Relaxed structures from a DFT study of the reaction O-H* + O-ZrCl3* → (O)2ZrCl2* + HCl (later ligand exchange; following O-H* + ZrCl4 → O-ZrCl3* + HCl; the grafted Zr is bonded to two O and one OH of the surface) on hydroxylated monoclinic HfO2(-111), with 2.3 terminal OH and 2.3 bridging OH per nm²

They can include metastable forms, forms that only their symmetry keeps from distorting, and reference structures, such as a clean host or a free molecule. Many lattices were held, and may come from another functional. Learned potentials proposed many of the starting structures, and made any amorphous part.

A slab (3 Cl, 11 H, 36 Hf, 78 O and 1 Zr atoms), relaxed in r2SCAN+rVV10 with the first 45 atoms held:
129
Lattice="11.8704 0 0 -4.9449 11.0328 0 0 0 27.5" pbc="T T F"
H 5.751 0.775 6.004
H 0.148 4.439 6
H 6.411 8.122 6.001
O 6.536 0.742 6.556
O 0.933 4.409 6.553
O 7.196 8.091 6.554
H 7.313 2.317 6.789
H 1.708 5.995 6.787
H -3.897 9.674 6.787
O 7.827 3.063 7.194
O 2.221 6.74 7.193
O -3.384 10.418 7.194
O 10.59 0.437 7.717
O 4.985 4.115 7.717
O -0.62 7.793 7.717
O 4.18 0.523 7.891
O -1.425 4.201 7.891
O 4.84 7.878 7.891
O 1.743 1.992 8.309
Hf 9.5 2.307 8.263
O 8.008 5.67 8.308
Hf 3.895 5.984 8.263
O 2.403 9.348 8.307
Hf -1.71 9.662 8.263
Hf 6.26 0.164 8.485
O 8.253 0.694 8.528
Hf 3.756 2.563 8.468
Hf 0.655 3.841 8.484
O 2.648 4.372 8.528
Hf -1.849 6.241 8.467
Hf 6.92 7.519 8.484
O -2.957 8.05 8.527
Hf 4.416 9.918 8.467
Hf 0.508 0.409 8.787
Hf 6.774 4.087 8.787
Hf 1.168 7.764 8.787
O 5.817 2.116 9.188
O 0.213 5.793 9.187
O 6.478 9.47 9.187
O -0.556 2.245 9.378
O 5.71 5.923 9.378
O 0.104 9.6 9.378
O 8.502 3.201 9.728
O 2.897 6.879 9.728
O -2.708 10.556 9.728
O 3.711 2.784 10.449
O -1.896 6.456 10.428
O 4.352 10.123 10.432
O 6.61 0.166 10.795
O 1.024 3.83 10.799
O 7.269 7.502 10.766
O 0.201 0.301 10.934
O 6.471 3.968 10.945
O 0.871 7.664 10.942
Hf 5.471 1.993 11.319
Hf -0.099 5.658 11.29
Hf 6.149 9.327 11.283
Hf -0.267 2.287 11.529
Hf 5.995 5.957 11.542
O 4.213 0.41 11.596
O -1.385 4.097 11.567
O 4.88 7.768 11.6
Hf 0.395 9.647 11.559
O 9.613 1.688 11.683
Hf 8.516 3.508 11.736
O 4.027 5.356 11.71
O -1.574 9.04 11.7
Hf -2.705 10.845 11.745
Hf 2.903 7.183 11.764
Hf 8.358 0.108 11.98
Hf 2.778 3.786 12.03
Hf -2.852 7.473 11.967
O 1.767 1.792 12.347
O 8.031 5.482 12.328
O 2.418 9.165 12.371
O 7.229 1.949 12.55
O 1.639 5.64 12.507
O -3.984 9.291 12.474
O -1.064 6.671 12.828
O 5.199 10.358 12.828
O 4.559 2.923 12.935
O -0.275 2.588 13.544
O 5.993 6.249 13.563
O 0.42 10.008 13.599
O 8.846 3.563 13.882
O 3.192 7.238 13.928
O -2.458 10.833 13.894
O 8.037 0.008 14.098
O 2.422 3.695 14.103
O -3.19 7.327 14.057
Hf 1.442 1.691 14.472
Hf 7.734 5.39 14.484
Hf 2.111 9.085 14.562
Hf 7.672 1.986 14.701
O 0.003 5.093 14.723
O 6.244 8.753 14.697
Hf 1.993 5.634 14.799
Hf -1.116 6.884 14.789
Hf -3.651 9.267 14.779
Hf 5.159 10.565 14.789
O 6.528 3.776 14.852
O 0.227 0.097 14.984
Hf 4.493 3.267 14.964
Hf -1.231 3.513 15.026
Hf 4.999 7.165 15.031
O 0.89 7.477 14.993
Hf -0.719 10.765 15.057
O 5.699 1.392 15.252
O 9.69 1.59 15.323
O -1.552 8.887 15.306
O 3.255 1.641 15.358
O 4.062 5.29 15.387
O -2.338 5.343 15.559
O 3.936 9.038 15.578
O 0.422 2.728 16.073
O 6.687 6.394 16.071
O 1.155 10.119 16.152
H 0.949 3.476 16.477
H 7.207 7.123 16.505
O 1.71 4.998 16.708
O 7.968 8.69 16.699
O 7.69 1.8 16.836
H 8.561 1.679 17.231
H 2.473 4.927 17.292
H -3.162 8.757 17.31
Zr 6.031 0.677 17.358
Cl 4.903 3.016 17.63
Cl -1.283 10.884 17.681
Cl 7.127 0.006 19.351

A slab (3 Cl, 11 H, 36 Hf, 78 O and 1 Zr atoms), relaxed in r2SCAN+rVV10 with the first 45 atoms held:
129
Lattice="11.8704 0 0 -4.9449 11.0328 0 0 0 27.5" pbc="T T F"
H 5.751 0.775 6.004
H 0.148 4.439 6
H 6.411 8.122 6.001
O 6.536 0.742 6.556
O 0.933 4.409 6.553
O 7.196 8.091 6.554
H 7.313 2.317 6.789
H 1.708 5.995 6.787
H -3.897 9.674 6.787
O 7.827 3.063 7.194
O 2.221 6.74 7.193
O -3.384 10.418 7.194
O 10.59 0.437 7.717
O 4.985 4.115 7.717
O -0.62 7.793 7.717
O 4.18 0.523 7.891
O -1.425 4.201 7.891
O 4.84 7.878 7.891
O 1.743 1.992 8.309
Hf 9.5 2.307 8.263
O 8.008 5.67 8.308
Hf 3.895 5.984 8.263
O 2.403 9.348 8.307
Hf -1.71 9.662 8.263
Hf 6.26 0.164 8.485
O 8.253 0.694 8.528
Hf 3.756 2.563 8.468
Hf 0.655 3.841 8.484
O 2.648 4.372 8.528
Hf -1.849 6.241 8.467
Hf 6.92 7.519 8.484
O -2.957 8.05 8.527
Hf 4.416 9.918 8.467
Hf 0.508 0.409 8.787
Hf 6.774 4.087 8.787
Hf 1.168 7.764 8.787
O 5.817 2.116 9.188
O 0.213 5.793 9.187
O 6.478 9.47 9.187
O -0.556 2.245 9.378
O 5.71 5.923 9.378
O 0.104 9.6 9.378
O 8.502 3.201 9.728
O 2.897 6.879 9.728
O -2.708 10.556 9.728
O 3.709 2.775 10.446
O -1.896 6.46 10.428
O 4.355 10.131 10.433
O 6.608 0.159 10.797
O 1.023 3.829 10.793
O 7.271 7.503 10.769
O 0.201 0.301 10.936
O 6.47 3.968 10.944
O 0.871 7.666 10.941
Hf 5.481 1.988 11.315
Hf -0.104 5.658 11.289
Hf 6.147 9.33 11.286
Hf -0.267 2.29 11.531
Hf 6 5.956 11.539
O 4.217 0.408 11.613
O -1.388 4.098 11.563
O 4.881 7.766 11.596
Hf 0.389 9.649 11.574
O 9.62 1.689 11.686
Hf 8.512 3.502 11.743
O 4.028 5.35 11.699
Hf 2.906 7.168 11.744
O -1.576 9.041 11.701
Hf -2.705 10.845 11.746
Hf 8.36 0.122 11.986
Hf 2.772 3.785 12.017
Hf -2.852 7.473 11.97
O 1.769 1.79 12.347
O 8.034 5.48 12.327
O 2.43 9.159 12.351
O 7.232 1.945 12.54
O 1.636 5.64 12.5
O -3.98 9.295 12.478
O -1.057 6.677 12.83
O 5.19 10.352 12.834
O 4.556 2.925 12.921
O -0.255 2.625 13.54
O 5.997 6.243 13.559
O 0.431 9.982 13.631
O 8.842 3.567 13.895
O 3.194 7.232 13.904
O -2.442 10.839 13.907
O 2.423 3.706 14.087
O -3.189 7.322 14.058
O 3.073 11.019 14.112
Hf 1.433 1.697 14.472
Hf 7.735 5.376 14.483
Hf 2.165 9.045 14.473
O 0.004 5.099 14.735
O 6.257 8.745 14.698
Hf 7.695 1.975 14.762
O 6.513 3.761 14.837
Hf 1.988 5.633 14.8
Hf -1.117 6.883 14.791
Hf -3.641 9.261 14.787
Hf 5.164 10.565 14.797
Hf 4.483 3.284 14.924
O 0.239 0.09 14.972
Hf -1.237 3.506 15.04
Hf 5.013 7.163 15.03
O 0.911 7.491 15.034
Hf -0.741 10.792 15.082
O 9.736 1.565 15.23
O 5.678 1.323 15.252
O -1.541 8.876 15.312
O 3.248 1.678 15.357
O 4.058 5.293 15.368
O -2.337 5.347 15.559
O 3.939 9.007 15.565
O 0.426 2.726 16.074
O 6.684 6.384 16.074
O 1.207 10.06 16.231
H 0.953 3.469 16.486
H 7.207 7.109 16.511
O 1.722 5.003 16.712
O 7.967 8.68 16.702
O 7.689 1.882 16.788
H 1.006 9.372 16.884
H 2.488 4.925 17.29
H -3.176 8.768 17.327
Zr 6.132 1.038 17.386
Cl 4.867 3.186 17.648
Cl -1.242 10.896 17.605
Cl 1.896 10.958 19.372

A slab (3 Cl, 11 H, 36 Hf, 78 O and 1 Zr atoms), relaxed in r2SCAN+rVV10 with the first 45 atoms held:
129
Lattice="11.8704 0 0 -4.9449 11.0328 0 0 0 27.5" pbc="T T F"
H 5.751 0.775 6.004
H 0.148 4.439 6
H 6.411 8.122 6.001
O 6.536 0.742 6.556
O 0.933 4.409 6.553
O 7.196 8.091 6.554
H 7.313 2.317 6.789
H 1.708 5.995 6.787
H -3.897 9.674 6.787
O 7.827 3.063 7.194
O 2.221 6.74 7.193
O -3.384 10.418 7.194
O 10.59 0.437 7.717
O 4.985 4.115 7.717
O -0.62 7.793 7.717
O 4.18 0.523 7.891
O -1.425 4.201 7.891
O 4.84 7.878 7.891
O 1.743 1.992 8.309
Hf 9.5 2.307 8.263
O 8.008 5.67 8.308
Hf 3.895 5.984 8.263
O 2.403 9.348 8.307
Hf -1.71 9.662 8.263
Hf 6.26 0.164 8.485
O 8.253 0.694 8.528
Hf 3.756 2.563 8.468
Hf 0.655 3.841 8.484
O 2.648 4.372 8.528
Hf -1.849 6.241 8.467
Hf 6.92 7.519 8.484
O -2.957 8.05 8.527
Hf 4.416 9.918 8.467
Hf 0.508 0.409 8.787
Hf 6.774 4.087 8.787
Hf 1.168 7.764 8.787
O 5.817 2.116 9.188
O 0.213 5.793 9.187
O 6.478 9.47 9.187
O -0.556 2.245 9.378
O 5.71 5.923 9.378
O 0.104 9.6 9.378
O 8.502 3.201 9.728
O 2.897 6.879 9.728
O -2.708 10.556 9.728
O 3.714 2.79 10.449
O -1.894 6.458 10.428
O 4.35 10.126 10.433
O 6.613 0.164 10.792
O 1.026 3.832 10.797
O 7.267 7.504 10.766
O 0.201 0.302 10.936
O 6.469 3.97 10.945
O 0.872 7.661 10.94
Hf 5.478 1.991 11.317
Hf -0.1 5.656 11.291
Hf 6.145 9.329 11.284
Hf -0.266 2.289 11.531
Hf 5.995 5.958 11.542
Hf 0.396 9.644 11.541
O 4.215 0.41 11.585
O -1.387 4.098 11.56
O 4.877 7.768 11.6
O 9.618 1.69 11.694
Hf 8.515 3.509 11.739
O 4.026 5.356 11.716
O -1.575 9.039 11.696
Hf -2.705 10.846 11.743
Hf 2.902 7.184 11.767
Hf 8.356 0.112 11.989
Hf 2.776 3.784 12.028
Hf -2.853 7.472 11.966
O 1.777 1.791 12.344
O 8.029 5.487 12.327
O 2.41 9.165 12.38
O 7.233 1.951 12.546
O 1.638 5.636 12.513
O -3.987 9.29 12.476
O -1.062 6.672 12.831
O 5.191 10.353 12.833
O 4.555 2.919 12.933
O -0.234 2.631 13.536
O 5.995 6.253 13.564
O 0.407 10.007 13.579
O 8.848 3.586 13.886
O 3.186 7.244 13.933
O -2.453 10.833 13.883
O 8.019 0.004 14.107
O 2.435 3.684 14.114
O -3.184 7.334 14.058
Hf 1.451 1.688 14.475
Hf 7.733 5.392 14.489
Hf 2.105 9.095 14.577
Hf 7.71 1.994 14.729
O 0.008 5.106 14.734
O 6.238 8.755 14.703
Hf 1.995 5.638 14.799
Hf -1.117 6.887 14.793
Hf -3.657 9.272 14.77
Hf 5.152 10.574 14.794
Hf 4.486 3.262 14.948
O 6.531 3.778 14.873
O 0.235 0.097 14.98
Hf -1.223 3.513 15.028
Hf 4.998 7.167 15.031
O 0.888 7.486 15.002
Hf -0.696 10.749 15.028
O 5.669 1.407 15.187
O 9.752 1.588 15.202
O -1.563 8.904 15.347
O 3.247 1.609 15.426
O 4.065 5.289 15.383
O -2.334 5.354 15.563
O 3.92 9.041 15.592
O 0.432 2.727 16.075
O 6.682 6.398 16.075
O 1.051 10.138 16.153
H 0.958 3.474 16.48
H 7.199 7.139 16.497
O 1.72 5.01 16.713
O 7.952 8.683 16.694
O 7.764 1.652 16.773
Zr 6.168 0.855 17.23
H 2.491 4.94 17.286
H -3.162 8.697 17.288
Cl 4.895 3.03 17.634
Cl -1.595 10.837 17.941
H -0.522 10.646 18.782
Cl 1.193 10.907 19.521

A slab (2 Cl, 10 H, 36 Hf, 78 O and 1 Zr atoms), relaxed in r2SCAN+rVV10 with the first 45 atoms held:
127
Lattice="11.8704 0 0 -4.9449 11.0328 0 0 0 27.5" pbc="T T F"
H 5.751 0.775 6.004
H 0.148 4.439 6
H 6.411 8.122 6.001
O 6.536 0.742 6.556
O 0.933 4.409 6.553
O 7.196 8.091 6.554
H 7.313 2.317 6.789
H 1.708 5.995 6.787
H -3.897 9.674 6.787
O 7.827 3.063 7.194
O 2.221 6.74 7.193
O -3.384 10.418 7.194
O 10.59 0.437 7.717
O 4.985 4.115 7.717
O -0.62 7.793 7.717
O 4.18 0.523 7.891
O -1.425 4.201 7.891
O 4.84 7.878 7.891
O 1.743 1.992 8.309
Hf 9.5 2.307 8.263
O 8.008 5.67 8.308
Hf 3.895 5.984 8.263
O 2.403 9.348 8.307
Hf -1.71 9.662 8.263
Hf 6.26 0.164 8.485
O 8.253 0.694 8.528
Hf 3.756 2.563 8.468
Hf 0.655 3.841 8.484
O 2.648 4.372 8.528
Hf -1.849 6.241 8.467
Hf 6.92 7.519 8.484
O -2.957 8.05 8.527
Hf 4.416 9.918 8.467
Hf 0.508 0.409 8.787
Hf 6.774 4.087 8.787
Hf 1.168 7.764 8.787
O 5.817 2.115 9.188
O 0.213 5.793 9.187
O 6.478 9.47 9.187
O -0.555 2.245 9.378
O 5.71 5.923 9.378
O 0.105 9.6 9.378
O 8.502 3.201 9.728
O 2.897 6.879 9.728
O -2.708 10.556 9.728
O 3.703 2.764 10.435
O -1.906 6.45 10.433
O 4.358 10.124 10.436
O 6.613 0.156 10.789
O 1.006 3.826 10.783
O 7.271 7.505 10.782
O 0.203 0.297 10.937
O 6.474 3.973 10.941
O 0.865 7.658 10.938
Hf 5.493 1.977 11.294
Hf -0.115 5.659 11.292
Hf 6.151 9.334 11.292
Hf -0.272 2.279 11.537
Hf 5.999 5.957 11.545
O 4.223 0.412 11.611
O -1.386 4.092 11.604
O 4.886 7.766 11.615
Hf 0.387 9.639 11.56
O 9.618 1.685 11.677
O 4.022 5.357 11.674
Hf 2.907 7.169 11.745
O -1.584 9.038 11.684
Hf 8.509 3.497 11.753
Hf -2.698 10.846 11.753
Hf 8.358 0.121 11.99
Hf 2.754 3.795 11.979
Hf -2.852 7.473 11.985
O 1.767 1.789 12.346
O 2.425 9.153 12.342
O 8.033 5.477 12.351
O 7.23 1.949 12.531
O 1.633 5.633 12.491
O -3.973 9.305 12.501
O 4.554 2.992 12.846
O -1.061 6.683 12.838
O 5.202 10.36 12.838
O -0.279 2.556 13.559
O 5.985 6.206 13.577
O 0.383 9.919 13.601
O 8.795 3.535 13.919
O 3.204 7.202 13.91
O -2.396 10.867 13.932
O 2.42 3.673 14.057
O -3.179 7.333 14.082
O 3.079 11.012 14.092
Hf 1.452 1.689 14.49
Hf 7.733 5.364 14.51
Hf 2.137 9.022 14.473
O -0.014 5.069 14.725
O 6.253 8.741 14.724
Hf 7.608 1.94 14.805
Hf 4.488 3.218 14.804
Hf 1.983 5.601 14.789
Hf -1.112 6.884 14.805
Hf -3.624 9.277 14.803
Hf 5.156 10.564 14.802
O 5.602 1.378 14.855
O 0.242 0.089 14.98
Hf -1.26 3.473 15.034
O 6.511 3.766 14.997
Hf 5.006 7.146 15.04
O 0.903 7.436 14.972
Hf -0.639 10.818 15.094
O 9.674 1.56 15.336
O 4.055 5.244 15.396
O -1.545 8.912 15.411
O 3.236 1.698 15.496
O -2.34 5.338 15.567
O 3.922 9.016 15.572
O 0.413 2.714 16.079
O 6.684 6.392 16.094
O 1.168 9.976 16.083
H 0.931 3.464 16.486
H 7.197 7.142 16.505
O 1.69 4.998 16.711
O 7.952 8.694 16.724
O 7.445 1.509 16.826
H 2.469 4.952 17.274
H -3.153 8.692 17.306
Zr 6.61 0.032 17.604
Cl 4.226 0.387 17.995
Cl 2.989 9.993 19.265

A slab (2 Cl, 10 H, 36 Hf, 78 O and 1 Zr atoms), relaxed in r2SCAN+rVV10 with the first 45 atoms held:
127
Lattice="11.8704 0 0 -4.9449 11.0328 0 0 0 27.5" pbc="T T F"
H 5.751 0.775 6.004
H 0.148 4.439 6
H 6.411 8.122 6.001
O 6.536 0.742 6.556
O 0.933 4.409 6.553
O 7.196 8.091 6.554
H 7.313 2.317 6.789
H 1.708 5.995 6.787
H -3.897 9.674 6.787
O 7.827 3.063 7.194
O 2.221 6.74 7.193
O -3.384 10.418 7.194
O 10.59 0.437 7.717
O 4.985 4.115 7.717
O -0.62 7.793 7.717
O 4.18 0.523 7.891
O -1.425 4.201 7.891
O 4.84 7.878 7.891
O 1.743 1.992 8.309
Hf 9.5 2.307 8.263
O 8.008 5.67 8.308
Hf 3.895 5.984 8.263
O 2.403 9.348 8.307
Hf -1.71 9.662 8.263
Hf 6.26 0.164 8.485
O 8.253 0.694 8.528
Hf 3.756 2.563 8.468
Hf 0.655 3.841 8.484
O 2.648 4.372 8.528
Hf -1.849 6.241 8.467
Hf 6.92 7.519 8.484
O -2.957 8.05 8.527
Hf 4.416 9.918 8.467
Hf 0.508 0.409 8.787
Hf 6.774 4.087 8.787
Hf 1.168 7.764 8.787
O 5.817 2.116 9.188
O 0.213 5.793 9.187
O 6.478 9.47 9.187
O -0.556 2.245 9.378
O 5.71 5.923 9.378
O 0.104 9.6 9.378
O 8.502 3.201 9.728
O 2.897 6.879 9.728
O -2.708 10.556 9.728
O 3.702 2.764 10.436
O -1.906 6.449 10.433
O 4.359 10.125 10.435
O 6.613 0.156 10.789
O 1.006 3.826 10.783
O 7.271 7.505 10.782
O 0.203 0.297 10.937
O 6.474 3.973 10.941
O 0.865 7.658 10.938
Hf 5.493 1.977 11.294
Hf -0.115 5.658 11.292
Hf 6.151 9.334 11.292
Hf -0.272 2.279 11.537
Hf 5.998 5.956 11.545
O 4.223 0.412 11.609
O -1.386 4.092 11.603
O 4.886 7.766 11.614
Hf 0.387 9.64 11.559
O 9.618 1.685 11.677
O 4.022 5.356 11.674
Hf 2.906 7.169 11.745
O -1.584 9.038 11.683
Hf 8.509 3.497 11.753
Hf -2.698 10.846 11.753
Hf 8.358 0.121 11.99
Hf 2.754 3.795 11.98
Hf -2.852 7.473 11.984
O 1.767 1.79 12.347
O 2.425 9.152 12.342
O 8.033 5.477 12.351
O 7.23 1.949 12.531
O 1.633 5.632 12.49
O -3.973 9.305 12.501
O 4.554 2.992 12.847
O -1.061 6.683 12.838
O 5.202 10.361 12.838
O -0.278 2.557 13.559
O 5.985 6.206 13.577
O 0.383 9.919 13.6
O 8.795 3.536 13.919
O 3.204 7.202 13.909
O -2.396 10.867 13.931
O 2.42 3.673 14.059
O -3.179 7.334 14.082
O 3.079 11.012 14.092
Hf 1.454 1.689 14.49
Hf 7.733 5.365 14.509
Hf 2.136 9.022 14.472
O -0.013 5.069 14.724
O 6.253 8.742 14.725
Hf 7.608 1.94 14.804
Hf 4.489 3.218 14.805
Hf 1.984 5.602 14.791
Hf -1.112 6.884 14.804
Hf -3.623 9.277 14.803
Hf 5.156 10.564 14.802
O 5.603 1.379 14.854
O 0.242 0.089 14.98
Hf -1.26 3.474 15.034
O 6.512 3.766 14.999
Hf 5.006 7.146 15.04
O 0.902 7.436 14.969
Hf -0.638 10.819 15.094
O 9.674 1.561 15.335
O 4.056 5.245 15.397
O -1.544 8.912 15.411
O 3.236 1.697 15.499
O -2.34 5.338 15.567
O 3.922 9.016 15.571
O 0.413 2.715 16.08
O 6.684 6.392 16.094
O 1.167 9.976 16.081
H 0.931 3.463 16.488
H 7.197 7.143 16.503
O 1.688 5.007 16.714
O 7.953 8.694 16.723
O 7.447 1.504 16.824
H 2.463 4.971 17.283
H -3.15 8.689 17.303
Zr 6.621 0.023 17.605
Cl 4.243 0.395 18.009
Cl 3.024 9.968 19.236

A slab (2 Cl, 10 H, 36 Hf, 78 O and 1 Zr atoms), relaxed in r2SCAN+rVV10 with the first 45 atoms held:
127
Lattice="11.8704 0 0 -4.9449 11.0328 0 0 0 27.5" pbc="T T F"
H 5.751 0.775 6.004
H 0.148 4.439 6
H 6.411 8.122 6.001
O 6.536 0.742 6.556
O 0.933 4.409 6.553
O 7.196 8.091 6.554
H 7.313 2.317 6.789
H 1.708 5.995 6.787
H -3.897 9.674 6.787
O 7.827 3.063 7.194
O 2.221 6.74 7.193
O -3.384 10.418 7.194
O 10.59 0.437 7.717
O 4.985 4.115 7.717
O -0.62 7.793 7.717
O 4.18 0.523 7.891
O -1.425 4.201 7.891
O 4.84 7.878 7.891
O 1.743 1.992 8.309
Hf 9.5 2.307 8.263
O 8.008 5.67 8.308
Hf 3.895 5.984 8.263
O 2.403 9.348 8.307
Hf -1.71 9.662 8.263
Hf 6.26 0.164 8.485
O 8.253 0.694 8.528
Hf 3.756 2.563 8.468
Hf 0.655 3.841 8.484
O 2.648 4.372 8.528
Hf -1.849 6.241 8.467
Hf 6.92 7.519 8.484
O -2.957 8.05 8.527
Hf 4.416 9.918 8.467
Hf 0.508 0.409 8.787
Hf 6.774 4.087 8.787
Hf 1.168 7.764 8.787
O 5.817 2.116 9.188
O 0.213 5.793 9.187
O 6.478 9.47 9.187
O -0.556 2.245 9.378
O 5.71 5.923 9.378
O 0.104 9.6 9.378
O 8.502 3.201 9.728
O 2.897 6.879 9.728
O -2.708 10.556 9.728
O 3.714 2.791 10.45
O -1.893 6.46 10.43
O 4.352 10.13 10.433
O 6.614 0.163 10.788
O 1.026 3.833 10.798
O 7.267 7.504 10.766
O 0.201 0.303 10.936
O 6.47 3.971 10.948
O 0.873 7.656 10.939
Hf 5.477 1.99 11.318
Hf -0.101 5.656 11.294
Hf 6.144 9.33 11.286
Hf -0.266 2.291 11.534
Hf 5.997 5.96 11.545
Hf 0.4 9.638 11.522
O 4.217 0.41 11.592
O -1.387 4.1 11.565
O 4.877 7.767 11.598
O 9.619 1.691 11.697
Hf 8.514 3.509 11.742
O 4.029 5.353 11.722
O -1.575 9.041 11.692
Hf -2.71 10.848 11.74
Hf 2.905 7.179 11.768
Hf 8.356 0.112 11.992
Hf 2.776 3.78 12.033
Hf -2.852 7.476 11.97
O 1.775 1.795 12.345
O 8.029 5.492 12.333
O 2.421 9.159 12.375
O 7.233 1.951 12.541
O 1.64 5.631 12.52
O -3.989 9.29 12.476
O -1.059 6.679 12.838
O 5.189 10.351 12.838
O 4.548 2.91 12.938
O -0.232 2.635 13.539
O 0.428 9.988 13.547
O 5.997 6.264 13.568
O 8.842 3.591 13.89
O 3.183 7.246 13.939
O -2.464 10.839 13.866
O 8.012 0.001 14.109
O 2.439 3.671 14.129
O -3.174 7.349 14.068
Hf 1.451 1.687 14.484
Hf 7.733 5.398 14.495
Hf 2.108 9.09 14.575
Hf 7.699 1.996 14.735
O 0.004 5.112 14.737
O 6.238 8.761 14.723
Hf 1.995 5.635 14.805
Hf -1.115 6.898 14.802
Hf -3.656 9.283 14.784
Hf 5.146 10.579 14.8
O 6.525 3.79 14.885
O 0.231 0.102 14.983
Hf 4.486 3.251 14.958
Hf -1.226 3.515 15.029
Hf 4.997 7.168 15.038
O 0.888 7.49 15.009
Hf -0.674 10.768 14.954
O 5.666 1.414 15.144
O 9.752 1.59 15.197
O 4.067 5.287 15.383
O -1.562 8.945 15.372
O 3.24 1.571 15.469
O -2.334 5.363 15.564
O 3.91 9.044 15.597
O 0.427 2.729 16.077
O 6.682 6.404 16.081
O 0.975 10.147 16.154
H 0.951 3.475 16.488
H 7.196 7.144 16.506
O 1.716 5.013 16.716
O 7.959 8.694 16.708
O 7.758 1.643 16.762
Zr 6.165 0.843 17.261
H 2.474 4.952 17.306
H -3.158 8.685 17.306
Cl 4.819 2.966 17.635
Cl 6.195 0.007 19.496
